{"formula": "tetragonal V5W4Mn", "sg": "#123", "xc": "DFT-r2SCAN", "N(E_F) with SOC [per eV per atom]": 0.65, "SOC-corrected cohesive energy [eV per atom]": 5.76}
{"formula": "orthorhombic Sr5Sn2Te2", "sg": "#64", "case": "119Sn Mössbauer spectroscopy", "xc": "r2SCAN+rVV10", "isomeric shift of Sn referred to CaSnO3 or SnO2 [mm/s]": 1.84, "quadrupole splitting ΔE_Q of Sn [mm/s]": -1.89, "electric field gradient (EFG) V_zz at tin nuclei [×10²¹ V/m²]": 22.8, "quadrupole asymmetry parameter for tin": 0.13}
{"formula": "orthorhombic La3Ir2Cu2Ge4", "sg": "#71", "xc": "DFT-r2SCAN", "λ_dip (reflectance) [nm]": 410, "dip reflectance [%]": 38}
{"formula": "tetragonal Ir2HfAl", "sg": "#139", "xc": "DFT-r2SCAN", "magnitude of C_Q(Al) [MHz]": 1.41, "maximum aluminum nuclear quadrupole resonance (NQR) frequency [MHz]": 0.423}
{"formula": "rhombohedral KLi2Cu2As2", "sg": "#166", "xc": "DFT-r2SCAN", "electric field gradient (EFG) V_zz at potassium nuclei [×10²¹ V/m²]": -1.80, "quadrupole asymmetry parameter for potassium": 0.00, "magnitude of C_Q(K) [MHz]": 2.63, "maximum potassium nuclear quadrupole resonance (NQR) frequency [MHz]": 1.31, "electric field gradient (EFG) V_zz at lithium nuclei [×10²¹ V/m²]": -0.02, "electric field gradient (EFG) V_zz at copper nuclei [×10²¹ V/m²]": 2.97}
{"formula": "BaPdTeO6", "sg": "P312", "xc": "DFT-r2SCAN", "⟨q_Bader⟩(Ba) [e]": 1.72, "⟨q_Bader⟩(Pd) [e]": 1.52, "⟨q_Bader⟩(Te) [e]": 3.36, "⟨q_Bader⟩(O) [e]": -1.10}
{"formula": "BaIn6Br8", "sg": "P-3", "xc": "r2SCAN+rVV10", "electron occupation of the 5p subshell per barium atom": 6.0, "centroid of the occupied Ba 5p PDOS (E_VBM = 0) [eV]": -13.16, "electron occupation of the 5s subshell per indium atom": 1.8, "centroid of the occupied In 5s PDOS (E_VBM = 0) [eV]": -2.88, "electron occupation of the 5p subshell per indium atom": 1.0, "electron occupation of the 4p subshell per bromine atom": 5.4}
{"formula": "Ba11Nb6S28", "sg": "P1", "xc": "r2SCAN+rVV10 shifted to the HSE06 gap", "long-wavelength refractive index": 2.77, "high-frequency relative permittivity": 7.67, "index of refraction n for 589 nm light": 3.38, "Δn(λ → ∞)": 0.020, "589 nm birefringence": 0.143, "direct absorption onset at α = 1 μm⁻¹ [eV]": 1.63}